the study of a defect (r2SCAN+rVV10, against HSE06's band edges) run on As1 Bi1 Cl3 Lu1 (P-3), H at an interstitial site finished: defect's formation energy in mid-gap, under the growth that favours it = 0.33 eV